TiHf2O6 (space group C222, No. 21), +3.6% shear strain between [100] and [010] by PET-OMat-S (machine-learned potential) → elastic strain energy 1.576 meV per atom, shearing stress 0.600 GPa
vacancy-ordered double perovskite Cs2TeCl6, -1.5% uniaxial strain along [110], other dimensions held by DFT-LDA → elastic strain energy 0.765 meV per atom, applied uniaxial stress (σ > 0 for tension) -0.596 GPa
ScBi2FeO6 (space group R3, No. 146), +1% biaxial strain in the (0001) plane, other dimensions held by CHGNet 0.3.0 (machine-learned potential) → elastic strain energy 2.135 meV per atom, avg. in-plane stress (+ = tension) 2.533 GPa
PbSnO2, isolated sheet, +0.75% uniaxial strain along a shortest lattice vector by r2SCAN meta-GGA → elastic strain energy 0.016 meV per atom, σ_2D (uniaxial, tensile positive) 0.017 N/m
Ga5P2AsSb2 (space group Cm, No. 8), -4.5% uniaxial strain along [001], other dimensions held by SevenNet-0 (machine-learned potential) → elastic strain energy 14.79 meV per atom, applied uniaxial stress (σ > 0 for tension) -4.416 GPa
TiZrS4 (space group P-3m1, No. 164), +2.4% biaxial strain in the (0001) plane by PBE+D3(BJ) → elastic strain energy 10.18 meV per atom, avg. in-plane stress (+ = tension) 3.647 GPa
Al2PSb (space group R3m, No. 160), -1% biaxial strain in the (0001) plane by MACE-MPA-0 (machine-learned potential) → elastic strain energy 2.055 meV per atom, avg. in-plane stress (+ = tension) -1.341 GPa
Mg3SbBi (space group P3m1, No. 156), +1.6% biaxial strain in the (0001) plane by PBE+D3(BJ) → elastic strain energy 3.860 meV per atom, avg. in-plane stress (+ = tension) 1.411 GPa
CaF2 (space group P42/mnm, No. 136), +1.2% biaxial strain in the (001) plane by PET-MAD-S 1.6+D3(BJ) (machine-learned potential) → elastic strain energy 1.534 meV per atom, avg. in-plane stress (+ = tension) 1.244 GPa
Zn3O4 (space group Fd-3m, No. 227), +1.2% biaxial strain in the (111) plane by MACE-MPA-0 (machine-learned potential) → elastic strain energy 1.956 meV per atom, avg. in-plane stress (+ = tension) 2.320 GPa
Mn2AlO4 (space group Imma), +1.5% biaxial strain in the (001) plane, other dimensions held by CHGNet 0.3.0 (machine-learned potential) → elastic strain energy 3.723 meV per atom, avg. in-plane stress (+ = tension) 3.893 GPa
AuScSe2 (space group P3m1, No. 156), +1.2% biaxial strain in the (11-20) plane by PET-OMAD-S (machine-learned potential) → elastic strain energy 0.706 meV per atom, avg. in-plane stress (+ = tension) 0.375 GPa